DFT results

| compound | case | theory | remark | ¹⁷⁷Hf isotropic hyperfine parameter a_iso [MHz] | axial part (A∥ − A_iso)/2 of the ¹⁷⁷Hf hyperfine tensor [MHz] |
|---|---|---|---|---|---|
| monoclinic hafnium oxide | Sr–vacancy defect pair (Sr_Hf–V_O), charge -1, spin 1/2, on the O site with 3 Hf at a mean 2.08 Å, about C1 symmetry, nucleus: Hf with 7 O at 2.03 to 2.25 Å, 3.52 Å from the atom with the most spin | r2SCAN on HSE06 geometries | hardly checked against measurements for such a metal; the orbital term is left out, and may be large; the isotropic part lacks core polarization | 15.8 | 0.66 |